Computed values

amorphous Ga-Zn oxide (Ga:Zn = 1:5), O atom (bonded to 4 Zn; 3.73 Å from the defect) at interstitial H (charge -1; as H on metal; nearest metals Zn at 1.6 Å, Zn at 2.7 Å, Zn at 2.8 Å, Zn at 3.0 Å and Zn at 3.2 Å) / HSE06 on r2SCAN geometries (remark: such values missed their lab check; a learned potential made the glass; usually not the lowest form at this charge; includes a lasting rearrangement of the glass) / quadrupole coupling C_Q of ¹⁷O 0.89 MHz
amorphous InGaZnO4, O atom (bonded to 3 In and 1 Ga; 3.15 Å from the defect) at an O vacancy holding two H (charge 0; as two H on metals; the missing O was bonded to 1 In and 2 Ga; nearest metals Ga at 2.0 Å, Ga at 2.0 Å, In at 2.4 Å, Zn at 2.9 Å and Zn at 3.0 Å) / r²SCAN (remark: such values missed their lab check; a learned potential made the glass) / quadrupole coupling C_Q of ¹⁷O 2.60 MHz / field-gradient asymmetry η 0.34
a-InGaZnO (In:Ga:Zn = 4:2:3), O atom (bonded to 1 In and 2 Zn; to 1 In and 3 Zn without the defect; 3.32 Å from the defect) at an O vacancy (charge +2; the missing O was bonded to 1 In, 1 Ga and 1 Zn; nearest metals Zn at 2.0 Å, Ga at 2.5 Å, In at 2.5 Å, Zn at 3.2 Å and Ga at 3.6 Å) / r²SCAN (remark: such values missed their lab check; a learned potential made the glass; the sign means little, as η is near 1) / quadrupole coupling C_Q of ¹⁷O 3.72 MHz / field-gradient asymmetry η 0.97
amorphous In-Ga-Zn oxide (In:Ga:Zn = 1:1:2), O atom (bonded to 1 In, 1 Ga and 2 Zn; 3.03 Å from the defect) at an O vacancy holding two H (charge 0; as two H on metals; the missing O was bonded to 2 In and 2 Zn; nearest metals Zn at 2.1 Å, Zn at 2.2 Å, In at 2.2 Å, In at 2.5 Å and Zn at 3.5 Å) / r²SCAN (remark: such values missed their lab check; a learned potential made the glass) / quadrupole coupling C_Q of ¹⁷O 3.84 MHz / field-gradient asymmetry η 0.53
indium zinc oxide (amorphous, 1 In per 5 Zn), O atom (bonded to 1 In and 3 Zn; to 4 Zn without the defect; 3.87 Å from the defect) at interstitial H (charge -1; as a hydroxyl; nearest metals In at 2.3 Å, Zn at 2.4 Å, Zn at 2.5 Å, Zn at 2.5 Å and Zn at 2.6 Å) / HSE06 on r2SCAN geometries (remark: such values missed their lab check; a learned potential made the glass; metals trap two of the electrons, and in HSE06 such forms are almost never as stable as charge +1) / quadrupole coupling C_Q of ¹⁷O -1.84 MHz
indium gallium oxide (amorphous, 1 In per 5 Ga), O atom (bonded to 1 In and 2 Ga; 2.95 Å from the defect) (the higher in coupling of 2 such) at an O vacancy holding two H (charge 0; as two H on metals; the missing O was bonded to 3 Ga; nearest metals Ga at 2.0 Å, Ga at 2.0 Å, Ga at 2.5 Å, Ga at 3.2 Å and Ga at 3.6 Å) / r²SCAN (remark: such values missed their lab check; a learned potential made the glass) / quadrupole coupling C_Q of ¹⁷O 4.75 MHz / field-gradient asymmetry η 0.27
a-InGaZnO (In:Ga:Zn = 1:3:2), O atom (neighbours Ga at 1.75 Å (which has 3 O), Ga at 1.86 Å (4 O); 2.83 Å from the defect) at an O vacancy holding one H (charge +1; as H on metal; the missing O was bonded to 2 Ga and 1 Zn; nearest metals Ga at 1.9 Å, Zn at 1.9 Å, Ga at 2.4 Å, Ga at 3.7 Å and Zn at 3.9 Å) / HSE06 on r2SCAN geometries (remark: such values missed their lab check; a learned potential made the glass) / quadrupole coupling C_Q of ¹⁷O -5.97 MHz / field-gradient asymmetry η 0.84
indium zinc oxide (amorphous, 2 In per 1 Zn), O atom (bonded to 4 In at 2.11 to 2.29 Å), pristine, quenched model 2 / LAK on r2SCAN geometries (remark: such values missed their lab check; a learned potential made the glass) / quadrupole coupling C_Q of ¹⁷O -1.65 MHz
non-crystalline In2O3, O atom (bonded to 3 In; 3.09 Å from the defect) at an O vacancy (charge 0; the missing O was bonded to 4 In; nearest metals In at 1.6 Å, In at 1.8 Å, In at 2.2 Å, In at 2.5 Å and In at 3.6 Å) / LAK on r2SCAN geometries (remark: such values missed their lab check; a learned potential made the glass) / quadrupole coupling C_Q of ¹⁷O -2.03 MHz
amorphous Ga-Zn oxide (Ga:Zn = 5:1), O atom (bonded to 3 Ga; 3.90 Å from the defect) at an O vacancy (charge +2; the missing O was bonded to 4 Ga; nearest metals Ga at 1.9 Å, Ga at 2.1 Å, Ga at 2.2 Å, Ga at 2.4 Å and Ga at 3.6 Å) / LAK on r2SCAN geometries (remark: such values missed their lab check; a learned potential made the glass) / quadrupole coupling C_Q of ¹⁷O 5.50 MHz
a-InGaZnO (In:Ga:Zn = 10:1:1), O atom (bonded to 3 In and 1 Ga; 3.48 Å from the defect) at an O vacancy (charge 0; the missing O was bonded to 3 In; nearest metals In at 1.9 Å, In at 2.0 Å, In at 2.3 Å, In at 3.5 Å and In at 3.8 Å) / r²SCAN (remark: such values missed their lab check; a learned potential made the glass; it may ionize in a larger cell; the sign means little, as η is near 1) / quadrupole coupling C_Q of ¹⁷O -1.80 MHz / field-gradient asymmetry η 0.93
indium gallium oxide (amorphous, 2 In per 1 Ga), O atom (bonded to 2 In and 1 Ga; 2.64 Å from the defect) at interstitial H (charge -1; as H on metal; nearest metals In at 1.9 Å, In at 1.9 Å, Ga at 2.5 Å, Ga at 2.6 Å and In at 3.2 Å) / r²SCAN (remark: such values missed their lab check; a learned potential made the glass; usually not the lowest form at this charge; includes a lasting rearrangement of the glass) / quadrupole coupling C_Q of ¹⁷O 5.20 MHz / field-gradient asymmetry η 0.33
non-crystalline Ga2O3, O atom (bonded to 3 Ga; 2.81 Å from the defect) at interstitial H (charge -1; as H on metal; nearest metals Ga at 1.5 Å, Ga at 2.9 Å, Ga at 2.9 Å, Ga at 3.0 Å and Ga at 3.0 Å) / LAK on r2SCAN geometries (remark: such values missed their lab check; a learned potential made the glass; usually not the lowest form at this charge; includes a lasting rearrangement of the glass) / quadrupole coupling C_Q of ¹⁷O 5.71 MHz
a-InGaZnO (In:Ga:Zn = 2:1:2), O atom (bonded to 2 In, 1 Ga and 1 Zn at 2.02 to 2.12 Å), pristine, quenched model 2 / r²SCAN (remark: such values missed their lab check; a learned potential made the glass) / quadrupole coupling C_Q of ¹⁷O -1.32 MHz / field-gradient asymmetry η 0.57
a-InGaZnO (In:Ga:Zn = 3:1:2), O atom (bonded to 1 In and 2 Zn; to 2 In and 2 Zn without the defect; 2.67 Å from the defect) at an O vacancy holding one H (charge +1; as H on metal; the missing O was bonded to 3 In and 1 Zn; nearest metals Zn at 1.7 Å, In at 2.2 Å, In at 2.5 Å, In at 2.6 Å and In at 3.4 Å) / HSE06 on r2SCAN geometries (remark: such values missed their lab check; a learned potential made the glass; includes a lasting rearrangement of the glass; the sign means little, as η is near 1) / quadrupole coupling C_Q of ¹⁷O -4.66 MHz
amorphous In-Ga-Zn oxide (In:Ga:Zn = 4:1:1), O atom (bonded to 2 In and 2 Zn; 2.99 Å from the defect) at interstitial H (charge -1; as H on metal; nearest metals In at 1.8 Å, In at 2.1 Å, Zn at 2.2 Å, Zn at 2.8 Å and Ga at 3.0 Å) / LAK on r2SCAN geometries (remark: such values missed their lab check; a learned potential made the glass; the structure isn't a minimum in HSE06; usually not the lowest form at this charge) / quadrupole coupling C_Q of ¹⁷O -2.14 MHz
a-InGaZnO (In:Ga:Zn = 1:4:1), O atom (neighbours Ga at 1.81 Å (which has 4 O), Ga at 1.90 Å (3 O), Ga at 2.04 Å (5 O); 2.89 Å from the defect) at an O vacancy (charge 0; the missing O was bonded to 1 In and 2 Ga; nearest metals Ga at 1.3 Å, Ga at 1.6 Å, In at 2.2 Å, In at 3.4 Å and Ga at 3.4 Å) / LAK on r2SCAN geometries (remark: such values missed their lab check; a learned potential made the glass) / quadrupole coupling C_Q of ¹⁷O 5.12 MHz / field-gradient asymmetry η 0.34
a-InGaZnO (In:Ga:Zn = 5:1:3), O atom (bonded to 3 In; 2.94 Å from the defect) at an O vacancy holding one H (charge +1; as H on metal; the missing O was bonded to 2 In and 2 Zn; nearest metals Zn at 1.7 Å, In at 2.5 Å, In at 2.7 Å, Zn at 2.8 Å and Ga at 3.1 Å) / HSE06 on r2SCAN geometries (remark: such values missed their lab check; a learned potential made the glass; includes a lasting rearrangement of the glass) / quadrupole coupling C_Q of ¹⁷O 4.43 MHz
a-InGaZnO (In:Ga:Zn = 1:1:4), O atom (bonded to 1 In, 1 Ga and 2 Zn; 2.87 Å from the defect) at an O vacancy (charge 0; the missing O was bonded to 1 In, 1 Ga and 1 Zn; nearest metals In at 1.1 Å, Zn at 1.8 Å, Ga at 2.9 Å, Zn at 3.1 Å and Zn at 3.3 Å) / r²SCAN (remark: such values missed their lab check; a learned potential made the glass) / quadrupole coupling C_Q of ¹⁷O 3.41 MHz / field-gradient asymmetry η 0.62